DFT results

r²SCAN predicts that Ca8PdPt2 (No. 8) has a per-atom electron population of the occupied Pd(4d) states of 9.7, a band center ε_4d − EF of occupied Pd states of -2.85 eV, a per-atom electron population of the occupied Pt(5d) states of 9.5 and a band center ε_5d − EF of occupied Pt states of -3.15 eV. r2SCAN+rVV10 gives Sb4As3 (No. 166) a per-atom electron population of the occupied Sb(5s) states of 1.8, a band center ε_5s − EF of occupied Sb states of -9.52 eV, a per-atom electron population of the occupied Sb(5p) states of 3.0, a band center ε_5p − EF of occupied Sb states of -3.83 eV, a per-atom electron population of the occupied As(4s) states of 1.8 and a band center ε_4s − EF of occupied As states of -11.13 eV. r²SCAN gives Rb4K2In2O5 (C2/m) a per-atom electron population of the occupied In(5p) states of 1.2, an occupied In 5p band center relative to the valence band maximum of -2.29 eV, a per-atom electron population of the occupied O(2p) states of 5.2 and an occupied O 2p band center relative to the valence band maximum of -1.61 eV. r²SCAN predicts that Zr2TiNiPd3As4 (No. 6) has a per-atom electron population of the occupied Pd(4d) states of 9.2, a band center ε_4d − EF of occupied Pd states of -3.85 eV, a per-atom electron population of the occupied As(4s) states of 1.6, a band center ε_4s − EF of occupied As states of -12.10 eV, a per-atom electron population of the occupied As(4p) states of 3.8 and a band center ε_4p − EF of occupied As states of -4.19 eV. r2SCAN+rVV10 predicts that Y4SnTe3 (No. 139) has a per-atom electron population of the occupied Y(4d) states of 2.1, a band center ε_4d − EF of occupied Y states of -3.22 eV, a per-atom electron population of the occupied Sn(5s) states of 1.4, a band center ε_5s − EF of occupied Sn states of -7.76 eV, a per-atom electron population of the occupied Sn(5p) states of 3.3 and a band center ε_5p − EF of occupied Sn states of -2.06 eV. r²SCAN gives Ti2Rh2SbAs (No. 6) a per-atom electron population of the occupied Sb(5p) states of 3.7, an occupied Sb 5p band center relative to the valence band maximum of -3.53 eV, a per-atom electron population of the occupied As(4s) states of 1.6, an occupied As 4s band center relative to the valence band maximum of -11.57 eV, a per-atom electron population of the occupied As(4p) states of 3.8 and an occupied As 4p band center relative to the valence band maximum of -3.68 eV. r²SCAN gives Sc4SbAs2Se (P2/m) a per-atom electron population of the occupied Sc(3d) states of 1.8, a band center ε_3d − EF of occupied Sc states of -3.01 eV, a per-atom electron population of the occupied Sb(5s) states of 1.6, a band center ε_5s − EF of occupied Sb states of -9.86 eV, a per-atom electron population of the occupied Sb(5p) states of 4.0 and a band center ε_5p − EF of occupied Sb states of -2.87 eV. r²SCAN gives Y3BS6 (No. 36) a per-atom electron population of the occupied Y(4d) states of 1.7, a per-atom electron population of the occupied B(2p) states of 2.2, a per-atom electron population of the occupied S(3p) states of 4.7 and an occupied S 3p band center relative to the valence band maximum of -2.18 eV. r²SCAN gives La2RhCu3As4 (P-4m2) a per-atom electron population of the occupied La(5d) states of 2.2, a per-atom electron population of the occupied La(4f) states of 0.2, a band center ε_4f − EF of occupied La states of -1.93 eV, a per-atom electron population of the occupied Rh(4d) states of 8.4, a band center ε_4d − EF of occupied Rh states of -2.35 eV and a per-atom electron population of the occupied Cu(3d) states of 9.7. r2SCAN+U gives MgNiNpO6 (No. 15) a per-atom electron population of the occupied O(2p) states of 4.7 and an occupied O 2p band center relative to the valence band maximum of -2.69 eV. r2SCAN+U predicts that CaZnV2O6 (No. 2) has a per-atom electron population of the occupied Zn(3d) states of 9.9, an occupied Zn 3d band center relative to the valence band maximum of -6.51 eV, a per-atom electron population of the occupied V(3d) states of 3.0, an occupied V 3d band center relative to the valence band maximum of -4.21 eV, a per-atom electron population of the occupied O(2p) states of 5.0 and an occupied O 2p band center relative to the valence band maximum of -4.50 eV. r²SCAN gives Ca2RhIrSb2 (No. 72) a per-atom electron population of the occupied Rh(4d) states of 8.6, a band center ε_4d − EF of occupied Rh states of -2.73 eV, a per-atom electron population of the occupied Ir(5d) states of 8.3, a band center ε_5d − EF of occupied Ir states of -3.05 eV, a per-atom electron population of the occupied Sb(5s) states of 1.7 and a band center ε_5s − EF of occupied Sb states of -10.32 eV. r2SCAN+U predicts that Pb2V5O12 (No. 13) has a per-atom electron population of the occupied O(2p) states of 4.8 and an occupied O 2p band center relative to the valence band maximum of -4.14 eV. r²SCAN gives Ni9In2Sn (P4/mmm) a per-atom electron population of the occupied Ni(3d) states of 8.9, a band center ε_3d − EF of occupied Ni states of -1.77 eV, a per-atom electron population of the occupied In(5s) states of 1.3, a band center ε_5s − EF of occupied In states of -6.64 eV, a per-atom electron population of the occupied In(5p) states of 2.5 and a band center ε_5p − EF of occupied In states of -4.06 eV. r²SCAN predicts that Gd2RuAl3 (No. 194) has a per-atom electron population of the occupied Gd(5d) states of 2.2, a band center ε_5d − EF of occupied Gd states of -2.04 eV, a per-atom electron population of the occupied Gd(4f) states of 7.0, a band center ε_4f − EF of occupied Gd states of -5.03 eV, a per-atom electron population of the occupied Ru(4d) states of 7.4 and a band center ε_4d − EF of occupied Ru states of -1.95 eV. r²SCAN gives ZrTi2Ge (Cmcm) a per-atom electron population of the occupied Ge(4p) states of 3.3 and a band center ε_4p − EF of occupied Ge states of -2.79 eV.